Computed values

We ran DFT-LDA on ferroelectric orthorhombic hafnium oxide (remark: doubtful: it includes the strain energy of another functional's geometry) and found that its relative energy E_rel (reference: P21/c structure) is 17.51 meV atom⁻¹.

When orthorhombic zirconium diselenide (space group Pca2_1) is calculated with MACE-MPA-0 (machine-learned potential), the relative energy E_rel (reference: P21/c structure) is 43.05 meV atom⁻¹.